At the LDA level, Al3PAsSb (space group P3m1) shows a θD from the mean sound velocity of 372.1 K and a hole effective mass (harmonic mean over directions) of 0.246 m₀.